When the recoil ejection of Cl from the surface of (2×1)-reconstructed silicon (100) surface with one chlorine atom bonded to each dimer atom (kick 25° from the outward normal at a random open azimuth to the Cl atom, which has 1 Cl-Si bond to the surface and is outermost, 1.18 nm² cell at 0 K) is calculated with r²SCAN molecular dynamics (remark: this method missed its lab check on differences between elements' cohesive energies), the energy threshold for recoil-induced ejection (E_thr) is 4.96 eV and the ratio of the recoil energy threshold to the removal energy with atoms held fixed is 1.22.